Formula, Symmetry, Case, Theory, Remark, Energy of substitution [eV]
CrPt4, C2/m, "Zn substituting for Pt (site 1 of 2), 1 in 24", PET-OMat-S (machine-learned potential), -, -0.89
chalcopyrite AgInS2, I-42d, "Ge substituting for In, 1 in 8", PET-OMat-S (machine-learned potential), -, 1.19
Ba₃Au₄Cu₂, "C2/m, #12", "substitutional iron on the copper site (Fe(Cu)), 1 in every 6 substituted", HSE, -, 0.98
RhNiP, "P31m, #157", "substitutional arsenic on the phosphorus site (As(P)) (3-fold site), 1 in every 9 substituted", r2SCAN+SOC, doubtful: it includes the strain energy of another functional's geometry, 0.68
CaPdRuGe₂, "I4̄m2, #119", "substitutional indium on the palladium site (In(Pd)), 1 in every 5 substituted", BLYP, doubtful: it includes the strain energy of another functional's geometry, 2.46
Pd₃Ni, "I4/mmm, #139", "substitutional cobalt on the nickel site (Co(Ni)), 1 in every 8 substituted", r²SCAN, -, -0.13
PbTe₃, "P4/nmm, #129", "substitutional aluminum on the lead site (Al(Pb)), 1 in every 8 substituted", HSE, -, -0.18
triclinic thallium antimony sulfide, -, "substitutional phosphorus on the sulfur site (P(S)) (site 4 of 4), 1 in every 16 substituted", BLYP, doubtful: it includes the strain energy of another functional's geometry, 2.00
pentamagnesium digallide, "C2/c, #15", "substitutional zinc on the gallium site (Zn(Ga)), 1 in every 8 substituted", GGA-PBEsol, -, 0.35
SrSnS₃, "R3̄, #148", "substitutional antimony on the tin site (Sb(Sn)), 1 in every 6 substituted", r²SCAN, -, 1.16
Zn₃GaO₄, "I4̄2m, #121", "substitutional lead on the gallium site (Pb(Ga)), 1 in every 4 substituted", r²SCAN, -, 1.41
HfRh₄Ga₃, "P4/mmm, #123", "substitutional zinc on the gallium site (Zn(Ga)) (site 2 of 3), 1 in every 12 substituted", r2SCAN+SOC, doubtful: it includes the strain energy of another functional's geometry, 0.04
molybdenum phosphide, "P3m1, #156", "substitutional magnesium on the molybdenum site (Mg(Mo)), 1 in every 18 substituted", HSE, doubtful: it includes the strain energy of another functional's geometry, 1.84
CaZrIr4Si4, P4/mmm, "Pt substituting for Ir, 1 in 12", r²SCAN, -, 0.19
PdAl₂, "Fm3̄m, #225", "substitutional silver on the palladium site (Ag(Pd)), 1 in every 8 substituted", WC, doubtful: it includes the strain energy of another functional's geometry, 1.63
silver(III) oxide, "Fdd2, #43", "substitutional vanadium on the silver site, 1 in every 12 substituted", HSE, doubtful: the cell isn't fully relaxed, -7.64
In₈As₅Sb₃, "Pm, #6", "substitutional titanium on the indium site (Ti(In)) (site 8 of 8), 1 in every 16 substituted", r2SCAN+rVV10, doubtful: it includes the strain energy of another functional's geometry, 0.28
diamond (carbon), -, "substitutional gallium (Ga(C)), 1 in every 54 substituted", GGA-PBEsol, -, 8.25
titanium monoselenide, "P6̄m2, #187", "substitutional sulfur on the selenium site (S(Se)), 1 in every 18 substituted", optB88-vdW, doubtful: it includes the strain energy of another functional's geometry, -0.92
Y₅Se₅S₂, "C2/m, #12", "substitutional tellurium on the sulfur site (Te(S)), 1 in every 6 substituted", r²SCAN, -, 1.69
Sc₁₀Ga₃As₃, "P6̄2m, #189", "substitutional silicon on the gallium site (Si(Ga)), 1 in every 6 substituted", HSE, -, -0.58
AgIn₂Po₃At, "P1, #1", "substitutional aluminum on the indium site (Al(In)) (next to 4 Po), 1 in every 8 substituted", PET-MAD-S 1.6 (machine-learned potential), -, -0.12
La₄Zr₃O₁₂, "R3̄, #148", "substitutional nitrogen on the oxygen site (N(O)) (4-fold site), 1 in every 24 substituted", SevenNet-0 (machine-learned potential), -, 4.82
N₂H₃I₃, "P2₁/m, #11", "substitutional germanium on the nitrogen site (Ge(N)) (4-fold site), 1 in every 8 substituted", HSE06+D3(BJ), doubtful: it includes the strain energy of another functional's geometry, -2.39
δ1-molybdenum mononitride, -, "substitutional magnesium on the molybdenum site (Mg(Mo)), 1 in every 27 substituted", LDA, doubtful: it includes the strain energy of another functional's geometry, -1.37
CaSi2O5, P-1, "In substituting for Si (site 5 of 5), 1 in 8", HSE, -, 7.24
K5AuBi2, R-3m, "Cs substituting for K (next to 6 Bi and 8 K), 1 in 20", PBEsol+D3(BJ), doubtful: it includes the strain energy of another functional's geometry, -0.15
Ca₂LaNbO₆, "R3, #146", "substitutional phosphorus on the oxygen site (P(O)) (next to 2 Ca, 1 La and 1 Nb), 1 in every 18 substituted", SevenNet-l3i5 (machine-learned potential), -, 5.45
Mo6PtNi, P4/mmm, "V substituting for Mo (next to 8 Mo and 4 Ni), 1 in 24", MACE-MPA-0 (machine-learned potential), -, -0.25
CZTS, "I4̄, #82", "substitutional calcium on the zinc site (Ca(Zn)), 1 in every 4 substituted", SCAN+rVV10, doubtful: it includes the strain energy of another functional's geometry, -1.87
BeAg2GeSe4, I-4, "S substituting for Se, 1 in 16", GAM, doubtful: it includes the strain energy of another functional's geometry, -0.19
FrKCl₂, "R3̄m, #166", "substitutional sodium on the potassium site (Na(K)), 1 in every 7 substituted", HSE, doubtful: it includes the strain energy of another functional's geometry, 0.59